## BaSr2As2O8 (No. 166)
r²SCAN results
volume: 14 Å³/atom

## columbite-type V2NiO6
r2SCAN+U results
density: 4.81 g/cm³
energy above competing phases: 7 meV/atom

## CaZrSi2O7 (C2)
r²SCAN results
energy of formation: -3.4 eV/atom

## BaSr2MgSi2O8 (P-3m1)
r²SCAN results
volume: 13 Å³/atom